Computed values

hybrid DFT (HSE06) gives the (O_C–v_Si) defect complex in β-SiC (3C polytype, charge -1, spin 1/2, about Cs symmetry, nucleus: Si with 4 C at 1.88 to 1.89 Å, 4.63 Å from the atom with the most spin, mean of 2 alike) a net spin within the atom's Voronoi cell of 0.005 electrons, a spin-up minus spin-down s occupation in the atom's PAW sphere of 0.001 electrons, a p-projected spin magnetization within the atom's PAW sphere of 0.003 electrons and a Nd↑ − Nd↓ in the atom's PAW sphere of 0.001 electrons.
DD-PBE0 on HSE06 geometries gives the (B_Si–Pt_Si) defect complex in diamond cubic Si (charge 0, spin 1/2, about C3v symmetry, nucleus: Si with 4 Si at 2.35 to 2.37 Å, 6.14 Å from the atom with the most spin, mean of 3 alike) a net spin within the atom's Voronoi cell of 0.033 electrons.
DD-PBE0 on HSE06 geometries predicts that the (Ge_Si–v_O) defect complex in α-quartz SiO2 (#154) (charge +1, spin 1/2, about C1 symmetry, nucleus: Si with 4 O at 1.61 to 1.62 Å, 3.2 Å from the atom with the most spin) (remark: this charge is never the stable one) has a net spin within the atom's Voronoi cell of 0.007 electrons.
hybrid DFT (HSE06) predicts that a Ge_N center in wurtzite AlN (#186) (charge +1, spin 1, about Cs symmetry, nucleus: Al with 3 N at 1.86 to 1.88 Å and 1 Ge at 2.28 Å, 2.28 Å from the atom with the most spin) has a net spin within the atom's Voronoi cell of 0.054 electrons, a p-projected spin magnetization within the atom's PAW sphere of 0.010 electrons and a Nd↑ − Nd↓ in the atom's PAW sphere of 0.007 electrons.
PBEsol on HSE06 geometries predicts that a v_N center in beta-Si3N4 (charge 0, spin 1/2, on the N site with 3 Si at a mean 1.73 Å, about Cs symmetry, nucleus: Si with 3 N at 1.73 to 1.74 Å, with the most spin) has a net spin within the atom's Voronoi cell of 0.404 electrons.
PBEsol on HSE06 geometries gives a F_O center in HfZrO4 (#7) (polar orthorhombic phase, Hf and Zr in alternate (001) planes, charge 0, spin 1/2, on the O site with 1 Hf and 2 Zr at a mean 2.11 Å, about C1 symmetry, nucleus: Hf with 7 O at 2.06 to 2.23 Å, 3.38 Å from the atom with the most spin) a net spin within the atom's Voronoi cell of 0.024 electrons.
PBEsol on HSE06 geometries predicts that a Co_i center in monoclinic HfO2 (#14) (charge +3, spin 1, about Ci symmetry, nucleus: Co with 4 O at 1.82 to 1.84 Å and 2 Hf at 2.59 Å, part of the defect and with the most spin) (remark: another electronic state than HSE06's) has a net spin within the atom's Voronoi cell of 1.576 electrons.
DD-PBE0 on HSE06 geometries predicts that the (v_In–v_P) defect complex in ZB InP (charge +1, spin 1/2, about Cs symmetry, nucleus: In with 4 P at 2.56 Å, 4.8 Å from the atom with the most spin) has a net spin within the atom's Voronoi cell of -0.001 electrons.
DD-PBE0 on HSE06 geometries predicts that a Cu_Ti center in anatase TiO2 (#141) (charge -1, spin 1, about D2d symmetry, nucleus: Ti with 6 O at 1.90 to 2.01 Å, 3.01 Å from the atom with the most spin, mean of 4 alike) has a net spin within the atom's Voronoi cell of -0.003 electrons.